Computed values

Formula & Space group & System & Theory & Remark & Result \\
\hline
amorphous oxide of Ga and Zn in the atomic ratio 1:1 & - & O atom (bonded to 1 Ga and 3 Zn; to 2 Ga and 2 Zn without the defect; 4.00 Å from the defect) at an O vacancy with one H 3.9 Å away (charge -1; as H on metal; the missing O was bonded to 3 Ga; the metals nearest to the vacant site are Ga at 1.3 Å, Ga at 1.5 Å, Zn at 1.8 Å, Zn at 3.2 Å and Zn at 3.3 Å) & r²SCAN & such values missed their lab check; a learned potential made the glass; metals trap two of the electrons; the sign means little, as η is near 1 & C_Q (e²qQ/h) of ¹⁷O -2.56 MHz; asymmetry parameter η of the electric field gradient tensor 0.98 \\
H-Ge(100) surface (2×1, 1 H on each dimer atom) & - & etch step (*Ge)2(*GeH)GeCl + H2O(g) → (*Ge)2GeCl(OH) + *GeH2 (H2O breaking the Ge-Ge dimer bond), in-plane cell area of 1.28 nm² & r²SCAN+rVV10 & not checked against measurements & adsorption energy E_ads before reaction (negative = exothermic) -0.32 eV; ΔE (separated reactants → product) -0.08 eV \\
Hf_i in amorphous Ti35Al15N50 & - & starting positions at the largest voids, after relaxation, mean over sites & r²SCAN & this method missed its lab check; a learned potential made the glass; other atoms move most in some hops; an estimate, as the glass settled further at some sites; single hops understate the barrier to diffusion & E_sol(TS) of the lowest-barrier hop, ref. bulk Hf 1.05 eV \\
β-trisilicon tetranitride & #176 & iridium interstitial (Ir_i), charge -2, spin 1/2, about C3h symmetry, nucleus: N with 3 Si at 1.73 to 1.79 Å, 2.57 Å from the atom with the most spin, mean of 3 alike & HSE & this charge is never the stable one & smallest-magnitude principal value of the ¹⁴N hyperfine tensor 7.93 MHz; ¹⁴N HFC principal value Aii (second largest in magnitude) 8.11 MHz; principal ¹⁴N hyperfine coupling constant of largest magnitude 19.1 MHz; core spin-polarisation contribution to the ¹⁴N Fermi contact term -3.59 MHz \\
amorphous oxide of In and Ga in the atomic ratio 2:1 & - & O atom (neighbours Ga at 2.07 Å (which has 5 O), In at 2.15 Å (6 O), In at 2.23 Å (5 O), In at 2.30 Å (6 O)), non-defective cell, melt-quench realization 5, spectrum broadened by 1 eV, photon energies calibrated using the experimental ZnO peak & LAK with a full core hole on r²SCAN geometries & not checked against measurements; a learned potential made the glass & maximum cross-section σ_max of the 1st of 2 O K-edge absorption peaks 1.36 Mb; O K-edge XANES peak height (absolute cross section, 2nd of 2 peaks) 0.56 Mb \\
4H-carborundum & #186 & aluminum–scandium complex (AlSi–ScSi), 4H polytype, charge -1, spin 1/2, on the hexagonal site of Si and the quasi-cubic site of Si, about Cs symmetry, nucleus: Sc with 4 C at 2.09 to 2.17 Å, part of the defect, 2.14 Å from the atom with the most spin & PBEsol on HSE06 geometries & - & Voronoi spin population of the atom 0.097 electrons \\
a-InGaZnO (In:Ga:Zn = 2:1:1) & - & In atom (bonded to 5 O; 2.80 Å from the defect) at an O vacancy with one H 2.1 Å away (charge -1; as H on metal; the missing O was bonded to 2 In and 1 Ga; the metals nearest to the vacant site are Ga at 1.5 Å, In at 1.7 Å, In at 2.3 Å, Ga at 3.8 Å and In at 3.9 Å) & LAK on r²SCAN geometries & such values missed their lab check, which had only other elements; a learned potential made the glass; metals trap two of the electrons, and in HSE06 such forms are almost never as stable as charge +1 & C_Q(¹¹⁵In) -345 MHz \\
Al(CH3)2Cl2(ads) → Al(CH3)Cl2(ads) + CH3(ads) on NiAl(100) with Al termination & - & - & optB88-vdW//rev-vdW-DF2 & the same calculation in rev-vdW-DF2 missed its lab check; the barrier may be too low, as DFT didn't follow the whole path & activation energy from the adsorbed reactant 0.21 eV \\